Computed values

According to PBEsol, GaN: GaN with 1 In, 2 N and 1 Si added, and 2 Ga removed, in charge state +1, structure 060c6f has an energy relative to the starting structure of -0.22 eV.
According to PBEsol, HfO2: monoclinic HfO2 with 3 H added, in charge state +1, structure 9bb198 has an energy relative to the starting structure of -1.20 eV.
According to PBEsol, Si: silicon with 2 B added and 4 Si removed, in charge state −1, structure 1ff779 has an energy relative to the starting structure of -3.19 eV.
According to PBEsol, MgO: MgO with 2 B, 1 C and 1 O added, and 2 Mg removed, in charge state +1, structure 8bc9db has an energy relative to the starting structure of -0.89 eV.
At the PBEsol level, SiO2: α-quartz with 1 O, 1 P and 3 H added, and 1 Si removed, in charge state +1, structure b2ddd7 shows an energy relative to the starting structure of -1.37 eV.
At the PBEsol level, InP: InP with 1 P, 1 Si, 1 Zn and 1 H added, and 2 In removed, structure cbc7d1 shows an energy relative to the starting structure of -2.82 eV.
According to r2SCAN, SiC: 4H-SiC with 1 C, 1 O and 1 P added, in charge state −1, structure 8abfba has an energy relative to the starting structure of -7.71 eV.
According to PBEsol, MoS2: monolayer MoS2 with 1 Mo and 3 Si added, structure fa14d1 has an energy relative to the starting structure of -0.45 eV.
According to PBEsol, the (1 N + 1 O + 2 H)/TiN(001) system in configuration 322842 has an energy relative to the starting structure of -4.51 eV.
At the PBEsol level, Al2O3: α-Al2O3 with 1 Hf, 2 O and 1 H added, and 1 Al removed, in charge state +2, structure ebc574 shows an energy relative to the starting structure of -0.75 eV.
At the PBEsol level, Ge: the Ge(001) surface with 1 O, 2 P and 2 H added, structure ecec07 shows an energy relative to the starting structure of -3.18 eV.
At the PBEsol level, ZrO2: monoclinic ZrO2 with 2 Al and 1 Cl added, and 2 Zr removed, in charge state −1, structure f5b8b3 shows an energy relative to the starting structure of -0.47 eV.
According to PBEsol, Ru: the Ru(0001) surface with 3 N and 2 H added, structure 706f58 has an energy relative to the starting structure of -1.42 eV.